[the study of a defect (r²SCAN, along one configuration coordinate)] monoclinic ZnCu2SiTe2S2 (C2), Cr on the Si site: FWHM of the defect emission band at 300 K = 0.17 eV
[the study of a defect (r²SCAN+rVV10, along one configuration coordinate)] monoclinic fluorosulfuryl azide (Cc), As on the S site: FWHM of the defect emission band at 300 K = 0.67 eV, total Huang-Rhys (HR) factor of the defect centre = 14.1
[the study of a defect (r²SCAN, along one configuration coordinate)] tetragonal Al4C2SeS (I-4), Mn on the Al site: FWHM of the defect emission band at 300 K = 0.42 eV, total Huang-Rhys (HR) factor of the defect centre = 5.9
[the study of a defect (r²SCAN, along one configuration coordinate)] wurtzite AlN (P63mc), Zn on Al's site: FWHM of the defect emission band at 300 K = 0.51 eV, total Huang-Rhys (HR) factor of the defect centre = 6.7
[the study of a defect (r²SCAN, along one configuration coordinate)] tetragonal hafnium germanate (I41/a), Pd on the Ge site: FWHM of the defect emission band at 300 K = 0.68 eV, total Huang-Rhys (HR) factor of the defect centre = 15.7
[the study of a defect (r²SCAN+rVV10, along one configuration coordinate)] monoclinic Ga2Cu2Te3S (C2), Co on the Cu site: FWHM of the defect emission band at 300 K = 0.21 eV, total Huang-Rhys (HR) factor of the defect centre = 7.8
[the study of a defect (r²SCAN+rVV10, along one configuration coordinate)] trigonal molybdenum sulfide selenide (P-3m1), N on the S site: FWHM of the defect emission band at 300 K = 0.12 eV
[the study of a defect (r²SCAN, along one configuration coordinate)] orthorhombic GaCdON (Pca21), Ge on the O site: FWHM of the defect emission band at 300 K = 0.47 eV, total Huang-Rhys (HR) factor of the defect centre = 18.0
[the study of a defect (r²SCAN, along one configuration coordinate)] Zn2SiO4 (R-3), Ga on Si's site: FWHM of the defect emission band at 300 K = 0.62 eV, total Huang-Rhys (HR) factor of the defect centre = 18.2
[the study of a defect (r²SCAN, along one configuration coordinate)] monoclinic PZT 60/40 (Cm), Mn on the Ti site: FWHM of the defect emission band at 300 K = 0.68 eV, total Huang-Rhys (HR) factor of the defect centre = 20.2
[the study of a defect (r²SCAN, along one configuration coordinate)] m-hafnium oxide, Ti on the Hf site: FWHM of the defect emission band at 300 K = 0.64 eV, total Huang-Rhys (HR) factor of the defect centre = 12.4
[the study of a defect (r²SCAN, along one configuration coordinate)] 24R-silicon carbide, Hg on the Si site: FWHM of the defect emission band at 300 K = 0.33 eV, total Huang-Rhys (HR) factor of the defect centre = 2.4
[the study of a defect (r²SCAN+rVV10, along one configuration coordinate)] monoclinic Bi2SrO4 (C2/m), Co on the Bi site: FWHM of the defect emission band at 300 K = 0.62 eV, total Huang-Rhys (HR) factor of the defect centre = 19.7
[the study of a defect (r²SCAN, along one configuration coordinate)] YAl7N8 (Cm), Cr on Al's site: FWHM of the defect emission band at 300 K = 0.60 eV, total Huang-Rhys (HR) factor of the defect centre = 10.0
[the study of a defect (r²SCAN, along one configuration coordinate)] orthorhombic Ga2Al4O10 (Pnnm), N on the O site: FWHM of the defect emission band at 300 K = 0.83 eV, total Huang-Rhys (HR) factor of the defect centre = 16.3
[the study of a defect (r²SCAN+rVV10, along one configuration coordinate)] massicot (lead(II) oxide), K on the Pb site: FWHM of the defect emission band at 300 K = 0.55 eV, total Huang-Rhys (HR) factor of the defect centre = 22.1
[the study of a defect (r²SCAN, along one configuration coordinate)] orthorhombic MgP2 (Pna21), Mo on the P site: FWHM of the defect emission band at 300 K = 0.26 eV, total Huang-Rhys (HR) factor of the defect centre = 7.5
[the study of a defect (r²SCAN, along one configuration coordinate)] monoclinic ZnCu2SiSe2S2 (C2), vanadium on the Cu site: FWHM of the defect emission band at 300 K = 0.22 eV, total Huang-Rhys (HR) factor of the defect centre = 4.4
[the study of a defect (r²SCAN+rVV10, along one configuration coordinate)] α-germanium monosulfide, In on the Ge site: FWHM of the defect emission band at 300 K = 0.26 eV, total Huang-Rhys (HR) factor of the defect centre = 7.6
[the study of a defect (r²SCAN, along one configuration coordinate)] monoclinic GaCdCuS3 (Cm), P on the S site: FWHM of the defect emission band at 300 K = 0.20 eV
[the study of a defect (r²SCAN, along one configuration coordinate)] CsTlF4 (Pbcm), Cr on Tl's site: FWHM of the defect emission band at 300 K = 0.73 eV, total Huang-Rhys (HR) factor of the defect centre = 23.8
[the study of a defect (r²SCAN+rVV10, along one configuration coordinate)] rhombohedral Te7O6F30 (R-3), P on the Te site: FWHM of the defect emission band at 300 K = 0.61 eV, total Huang-Rhys (HR) factor of the defect centre = 25.7
[the study of a defect (r²SCAN, along one configuration coordinate)] orthorhombic tungsten trioxide (Pbcm), Ta on the W site: FWHM of the defect emission band at 300 K = 0.57 eV, total Huang-Rhys (HR) factor of the defect centre = 14.2
[the study of a defect (r²SCAN+rVV10, along one configuration coordinate)] beta-indium monoselenide, Ti on the Se site: FWHM of the defect emission band at 300 K = 0.44 eV, total Huang-Rhys (HR) factor of the defect centre = 82.9